Computed values

According to RPBE ΔSCF on r²SCAN+rVV10 geometries, a Cl atom (in Cl3Hf; bonded to Hf, and to 2 Mo of the surface) of reacted HfCl4 (split into Cl3Hf (on Mo and O) and Cl (on Mo)) on Mo(110) with one threefold-site O atom per two top-layer Mo atoms (2×1 periodicity) (coverage 0.89 per nm²) (remark: its lab check passed, but had no case like this; other products may be lower) has a BE(Cl 2p3/2) relative to the Fermi edge with single-line experimental calibration of 199.01 eV. According to r²SCAN+rVV10, one Ni atom on free-standing monolayer 1H-WS2 with a vacancy of one W and all its six S neighbours (remark: this method missed its lab check; the empty opening is metastable) has an E_sheet + E_free atom − E_sheet+atom at the most stable site of 5.80 eV, a ΔE at the most stable site vs. bulk Ni of -0.95 eV and an energy relative to an adatom on the pristine sheet at its deepest site of -2.80 eV. At the r2SCAN level, chromium on the aluminum site in alpha-Al2O3 (R-3c) (net spin 3 μB at charge 0 and 4 μB at charge -1) (remark: such values missed their lab check) shows a PL FWHM (0 K, hole capture, initial charge -1) of 0.76 eV. At the ωB97M-V//ωB97X-D3(BJ) level, the gas-phase dissociative ionization e⁻ + InMe2(SiCl3) → InMe(SiCl3) + CH3⁺ + 2 e⁻ (remark: not checked against measurements) shows a 0 K thermochemical threshold energy of 12.45 eV. At the rev-vdW-DF2 level, an adlayer of CH3C on Ru/Si-terminated CsCl-type RuSi(110) (0.97 nm² cell) shows a Φ(θ = 9.3 nm⁻²) of 3.81 eV, a mean atoms-in-molecules (Bader) net charge per adsorbate at 9.3 per square nanometre of -1.21 e, a Φ(θ = 10.3 nm⁻²) of 3.43 eV and a mean atoms-in-molecules (Bader) net charge per adsorbate at 10.3 per square nanometre of -1.02 e. At the r²SCAN ΔSCF level, an O atom (neighbours Zn at 1.99 Å (which has 4 O), Zn at 2.04 Å (5 O), Zn at 2.05 Å (5 O), In at 2.14 Å (5 O); 3.56 Å from the defect) at an O vacancy (charge 0; the missing O was bonded to 2 In and 2 Zn; nearest metals In at 1.7 Å, Zn at 2.3 Å, In at 2.5 Å, Zn at 2.6 Å and Zn at 3.1 Å) in non-crystalline In-Zn oxide of metal composition In:Zn = 1:3 (remark: not checked against measurements; a learned potential made the glass; it may ionize in a larger cell; includes a lasting rearrangement of the glass) shows an O 1s core-level binding energy shift relative to the O average in the defect-free film of -0.18 eV. According to ωB97M-V/SMD//B3LYP-D4, the third transition state in the aqueous cleavage of the Si-O bond of Si(CH2SiH3)(OH)2-OSiH3 (a cluster model of a low-k film or a silane's monolayer) by HF (3 further explicit waters, etchant at 1 mol/L, associative path; at this point: Si-O breaks) has a Wiberg index of the scissile Si–O bond to the leaving group of 0.14, a partial charge on the central Si from IAO population analysis of 1.87 e and an IAO partial charge of the leaving oxygen atom of -0.89 e. According to DLPNO-CCSD(T)/CBS//B3LYP-D4 plus ωB97M-V/SMD solvation, the aqueous cleavage of the B-N bond of B(OH)2-NHSiH3 (a cluster model of SiBN) by F⁻ (3 further explicit waters, etchant at 1 mol/L, associative path) (remark: this method missed its lab check; in ωB97M-V/SMD it lies below a neighboring minimum, so is no barrier from that side) has a relative Gibbs energy of TS2 (hydrogen transfer, 25 °C, separated reactants as zero) of 70.0 kJ/mol. At the r²SCAN with HSE06 band edges level, tin on the phosphorus site in 3C-GaP (remark: this method missed its lab check) shows a (+/0) charge transition level above the VBM of 0.33 eV, a (+/0) charge transition level below the CBM of 1.93 eV, a (0/-) charge transition level above the VBM of 0.77 eV and a (0/-) charge transition level below the CBM of 1.49 eV. Experimentally, GaP (F-43m) has a defect level below the conduction band of 0.072 eV (for Sn, donor). Experimentally, GaP (zincblende, F-43m) has a defect level below the conduction band of 65 meV (for Sn, donor). At the PBEsol on r²SCAN geometries level, interstitial V in amorphous Ta36Si14N50 (relaxed from the largest voids, mean over sites) (remark: the same calculation in r2SCAN missed its lab check; a learned potential made the glass; the glass settled further at some sites; other atoms move most in some hops; single hops understate the barrier to diffusion) shows an E_m of the easiest single hop of 1.23 eV and an insertion energy at the transition state of the easiest hop, with respect to bulk V of 0.53 eV. According to r²SCAN+rVV10, polar Pca2₁ ZrO2 containing Y on 6.25% of cation sites together with compensating O-site vacancies on 1.56% of O sites ((111) film at +1% biaxial strain, one quasi-random Zr30Y2O63 cell, uniform polarization reversal through the tetragonal structure) has a mean distance moved by the anions relative to the cations of 0.508 Å and a path-averaged effective charge of an anion of -1.97 e. According to HSE06, wurtzite Zn0.67Mg0.33O with Li on 4.17% of the cation sites and compensating vacancies on 2.08% of the O sites (stress-free, one quasi-random Zn30Mg16Li2O47 cell) (remark: the same calculation in r2SCAN+rVV10 missed its lab check) has an ion-clamped dielectric constant perpendicular to c of 3.26 and an optical dielectric constant along the c-axis of 3.32. At the LC-ωPBE-D3(BJ)/SMD//B3LYP-D4 level, NH4⁺-assisted cleavage by F⁻ of the Si–O bond in a Si(OSiH3)F2-OSiH3 cluster representing SiO2 in water (3 further explicit waters, etchant at 1 mol/L, its parts already together, an alternative to the lowest path found, associative path) (remark: this method missed its lab check) shows a maximum Gibbs energy rise from the reactants or any minimum to a later transition state at 25 °C of 47.7 kJ/mol. According to r²SCAN on r²SCAN+rVV10 geometries, a surface O atom (bonded to H and 3 In; 0.1 Å above the adsorbate-free surface's top heavy atom) beside reacted acetic acid (split into C2H3O2 (on In) and H (on O)) on clean (111) facet of bixbyite-structured In2O3 (coverage 0.56 per nm²) (remark: other products may be lower) has an O Bader charge (ground state) of -1.31 e and a net Bader charge of the core-ionized oxygen atom, core-hole charge included of -0.86 e. According to r²SCAN+rVV10, the reaction Si2H5* → SiH2* + SiH3* (decomposition of an adsorbed fragment; the group's SiH3 moves to a surface Si atom that is three or more bonds from its site, and its Si atom bonds to a surface Si atom that is two bonds from its site) at the two atoms of one dimer (Si-Si2H5 and Si-H) on otherwise clean Si(001)-(2×1) surface (2.36 nm² cell) (remark: other bonds change too) has a ZPE correction to E_a of -0.03 eV. At the RPBE//r²SCAN+rVV10 level, a neutral N atom on Si's site in H-covered Si(001)-2×1 (2.36 nm² cell) (remark: r2SCAN+rVV10 missed its lab check; includes a rearrangement of the surface; the dopant has lost some of that site's bonds) shows a segregation energy from the ninth atomic layer to the second atomic layer (negative if favourable) of -0.80 eV. At the ωB97M-V//ωB97X-D3(BJ) level, cleavage of the PH2–vinyl bond upon electron attachment to the isolated molecule to give PH2 and the C2H3⁻ anion (remark: not checked against measurements) shows a 0 K thermochemical threshold energy of 2.77 eV. According to LAK on r²SCAN geometries, a Zn atom (neighbours O at 1.97, 1.97, 1.97 and 1.99 Å; nearest metal Ga at 2.95 Å; 2.4 Å from the defect) at interstitial H (charge +1; as a hydroxyl; nearest metals Ga at 2.3 Å, Zn at 2.4 Å, Zn at 2.6 Å, In at 2.8 Å and In at 2.8 Å) in amorphous InGaZnO4 (remark: such values missed their lab check; a learned potential made the glass; includes a lasting rearrangement of the glass) has a C_Q (e²qQ/h) of ⁶⁷Zn of 43.6 MHz and an asymmetry parameter of the nuclear quadrupole interaction of 0.12. At the rev-vdW-DF2 level, solid Rh(C6H8)(C5H4Me) (C6H8 has SMILES C1=CCCC=C1) (molecular crystal, space group P21/c, 4 formula units per primitive cell, hypothetical packing copied from the Ir analogue) (remark: this method missed its lab check on differences between like compounds; this functional's sublimation energies depend on the pseudopotentials) shows an energy of sublimation in the static-lattice approximation of 99.1 kJ/mol, a molar enthalpy of sublimation at T = 298 K, taken as the electronic sublimation energy minus 2RT of 94.1 kJ/mol, a crystal dissociation energy into unrelaxed monomers of 99.9 kJ/mol and an energy change upon gas-phase geometry optimization of a molecule extracted from the crystal of -0.8 kJ/mol. At the optB88-vdW//rev-vdW-DF2 level, the reaction cyclo[CH2CH2CH2CHCHCH]* → chd* + H* on Al-terminated RuAl(100) (chd: 1,3-cyclohexadiene) (remark: the same calculation in rev-vdW-DF2 missed its lab check) shows a barrier height from the adsorbed reactant to the transition state of 1.26 eV. According to r²SCAN molecular dynamics, a PKA on the C sublattice of C (Fd-3m) (bonded to 4 C, 184-atom cell at 0 K, kicked along [0.69 1 -0.38], 54° from pointing at a bonded neighbour, on a line that passes 0.8 Å from the C atom 4.3 Å ahead) (remark: not checked against measurements; from the kinematics of one head-on collision with a free atom) has a kinematic threshold energy E_th of incident H ions for any lasting lattice damage of 157 eV, a kinematic threshold energy E_th of incident He ions for any lasting lattice damage of 59.7 eV, a kinematic threshold energy E_th of incident B ions for any lasting lattice damage of 44.9 eV, a kinematic threshold energy E_th of incident F ions for any lasting lattice damage of 47.2 eV, a kinematic threshold energy E_th of incident Ar ions for any lasting lattice damage of 63.0 eV and a kinematic threshold energy E_th of incident As ions for any lasting lattice damage of 94.1 eV. According to r2SCAN, the carbon-nitrogen pair (C_O–N_O) in HfZrO4 (Pc) (polar orthorhombic phase, Hf and Zr in alternate (001) planes, charge +3, on the O site with 2 Hf at 2.04 to 2.13 Å and 1 Zr at 2.17 Å and the O site with 2 Hf at 2.13 to 2.25 Å and 2 Zr at 2.13 to 2.26 Å) has a Bader charge of one O atom 3.9 Å from the defect center of -1.33 e, a Bader charge of one O atom 4.0 Å from the defect center of -1.32 e and a Bader charge of one O atom 4.7 Å from the defect center of -1.30 e. At the r²SCAN+rVV10//rev-vdW-DF2 level, orthorhombic PtF6 (remark: not checked against measurements; open d shells are described poorly without a U) shows a ΔH_f of -1.25 eV atom⁻¹. According to ωB97X-D3(BJ), the activated complex of the gas-phase reaction in which SiH4 silylates WF6 to yield W(SiH3)F5 and HF (singlet path) has a length of the W-F bond being cleaved of 2.14 Å, a Mayer bond order (MBO) of the W–F bond being broken of 0.52, a length of the H-Si bond being cleaved of 1.81 Å, a Mayer bond order (MBO) of the H–Si bond being broken of 0.31, a W-Si distance (forming bond) of 2.79 Å and a W–Si Mayer bond order (forming bond) of 0.65.